Task: estimate the HSE result for Be2SSe (I-42d) (-3% biaxial strain in the (100) plane).
Answer: lattice constant c 9.687 Å, density 3.573 g/cm³, mean distance to the nearest neighbour 2.110 Å, shortest distance from S to its first shell of neighbours 2.083 Å, longest distance from S to its first shell of neighbours 2.088 Å and strain normal to the (100) plane 2.251 %